- clean TiN(100) vs. amorphous Si<sub>3</sub>N<sub>4</sub> (4.3 NH<sub>2</sub>/nm², 4.3 NH/nm²), initial uptake of (1-ethyl-1,4-cyclohexadiene)(ethylbenzene)ruthenium after the inhibitor bis(dimethylamino)dimethylsilane (100 Pa; a full layer wherever it stays), precursor at 10 Pa: transition-state theory on rev-vdW-DF2//r2SCAN+rVV10 (no better than guessing on published processes) (remark: this method missed its lab check on sticking probabilities; first steps on ideal surfaces, not a film's selectivity; one patch of a glass that a learned potential made; the limits are for a further step that takes 1 s or no time; the slab has a lower form; this approach missed its lab check on selectivity; uptake on Si3N4 is rough; uptake on TiN(100) is rough) lower limit of log10 of the uptake rate on TiN(100) over that on Si<sub>3</sub>N<sub>4</sub> at 150 °C 5.5, lower limit of log10 of the uptake rate on TiN(100) over that on Si<sub>3</sub>N<sub>4</sub> at 250 °C 4.7, lower limit of log10 of the uptake rate on TiN(100) over that on Si<sub>3</sub>N<sub>4</sub> at 350 °C 4.2, upper estimate of the log10 relative uptake rate, TiN (100) versus Si<sub>3</sub>N<sub>4</sub>, at 150 °C 11.6, upper estimate of the log10 relative uptake rate, TiN (100) versus Si<sub>3</sub>N<sub>4</sub>, at 250 °C 8.9, upper estimate of the log10 relative uptake rate, TiN (100) versus Si<sub>3</sub>N<sub>4</sub>, at 350 °C 7.2